{"formula": "ErCoAuB2", "sg": "I-4m2, No. 119", "xc": "MACE-MPA-0 (machine-learned potential)", "Hill shear modulus [GPa]": 77.31, "E_Hill [GPa]": 200.4, "second-order elastic constant C11 [GPa]": 239.2, "second-order elastic constant C12 [GPa]": 134.5, "second-order elastic constant C13 [GPa]": 111.8, "second-order elastic constant C33 [GPa]": 281.6}
{"formula": "Sn3SiO8", "sg": "Pmmm, No. 47", "case": "on the lattice of Sn3GeO8", "xc": "BLYP", "conduction-band effective mass [mₑ]": 0.18}
{"formula": "TiHfO4", "sg": "Cmmm", "xc": "GW (G0W0 from PBE)", "calculated bandgap [eV]": 3.71, "experiment": "TiHfO4 (orthorhombic, Pbcn): optical gap = 3.42 eV (film, as deposited, indirect allowed transition, XPS Hf:Ti 0.48:0.52, optical absorption)"}
{"formula": "Ge3Si5C5Sn3", "sg": "R3m, No. 160", "xc": "PET-OMat-S (machine-learned potential)", "minimum optical phonon frequency ω_min at the Γ point (imaginary modes negative) [1/cm]": 41.63}
{"formula": "PdNiSi2", "sg": "Pmn2_1, No. 31", "xc": "PET-OMat-S (machine-learned potential)", "volume per atom [Å^3/atom]": 13.6}
{"formula": "CoTe", "sg": "P6_3/mmc, No. 194", "case": "-1.5% biaxial strain in the (0001) plane", "xc": "PBE", "lattice strain perpendicular to the (0001) planes [%]": 1.281}
{"formula": "InGaY2N4", "sg": "P-42m, No. 111", "case": "-0.75% biaxial strain in the (100) plane", "xc": "PBE0@PBE", "calculated bandgap [eV]": 2.22}
{"formula": "Nb2O5", "sg": "Pmmn, No. 59", "xc": "SevenNet-l3i5 (machine-learned potential)", "energy relative to the I4/mmm phase [meV/atom]": -106.8}
{"formula": "Sn2SiGeO8", "sg": "Pmmm", "xc": "PBEsol", "directional harmonic mean hole mass ⟨1/m_h*⟩⁻¹ [mₑ]": 1.409, "energy relative to the ordered Imm2 structure [meV/atom]": 19.34}
{"formula": "α-YAl3", "case": "-3.6% biaxial strain in the (0001) plane, other dimensions held", "xc": "LDA", "remark": "without LO-TO splitting", "top zone-centre optical mode [1/cm]": 353}
{"formula": "Ge3Si3N8", "sg": "Pm, No. 6", "case": "-2% biaxial strain in the (001) plane", "xc": "PBEsol", "E(ε) − E(0) [meV/atom]": 11.19, "mean in-plane normal stress in the tension-positive convention [GPa]": -7.916}
{"formula": "TiBr4", "sg": "C2/c", "case": "-1.2% biaxial strain in the (001) plane", "xc": "PBE+D3(BJ)", "directional harmonic mean hole mass ⟨1/m_h*⟩⁻¹ [mₑ]": 0.879, "E(ε) − E(0) [meV/atom]": 0.889, "mean in-plane normal stress in the tension-positive convention [GPa]": -0.311}
{"formula": "BiAl3O6", "sg": "R3, No. 146", "xc": "PBE", "conduction-band effective mass [mₑ]": 0.63}
{"formula": "TaMo2N3", "sg": "P-3m1, No. 164", "case": "at 3 GPa", "xc": "WC", "density of electronic states g(E) within roughly 0.2 eV on either side of the Fermi level [states/eV per atom]": 0.560}
{"formula": "WMoSe3Te", "sg": "Imm2, No. 44", "xc": "PBE", "calculated minimum direct energy gap [eV]": 0.840}
{"formula": "MoNbN2", "sg": "P-6m2, No. 187", "case": "+1.6% uniaxial strain along [0001]", "xc": "PW91", "density of electronic states g(E) within roughly 0.2 eV on either side of the Fermi level [states/eV per atom]": 0.506, "Fermi-surface average of v_F [10⁵ m/s]": 3.588}